Calculated properties

Task: estimate the r²SCAN result for Mg5Fe2O8 in P-3m1.
Answer: energy of formation -2.49 eV per atom

Task: estimate the r²SCAN result for HfWRu intermetallic in Pmma.
Answer: volume 16.5 Å³ per atom

Task: estimate the r2SCAN+U result for Mn2GeO5 in C2/c.
Answer: bulk modulus 142 GPa

Q: What does r²SCAN give for a (213)-oriented surface of lithium phosphate (Li3PO4) in I-42m (remark: may be polar)?
A: The surface energy is 1.06 J/m².

Task: estimate the r²SCAN result for o-terbium manganite.
Answer: shear modulus 81 GPa and Young's modulus 209 GPa

Task: estimate the r²SCAN result for lanthanum monofluoride (LaF) in P321.
Answer: net moment 0.00 μB per atom

Q: What does HSE06 give for the cesium magnesium germanide Cs2MgGe4 in F-43m?
A: The calculated least direct gap is 1.72 eV.

Q: What does r²SCAN give for the cobalt gallium germanide CoGaGe in R-3m?
A: The density is 7.65 g/cm³, the cohesive energy is 3.88 eV/atom and the states at Fermi level is 0.607 per eV per atom.

Task: estimate the r²SCAN result for the manganese aluminum germanide MnAl3Ge in Cm.
Answer: energy of formation -0.03 eV per atom

Task: estimate the r²SCAN result for RuIrO3 in Pm.
Answer: volume 11.1 Å³ per atom

Task: estimate the r²SCAN result for a (20-25)-oriented surface of boron subphosphide (B6P) in R-3m.
Answer: surface energy 3.33 J/m²

Q: What does r2SCAN+rVV10 give for the yttrium tantalum fluoride YTaF8 in P-1?
A: The energy of formation is -3.92 eV per atom.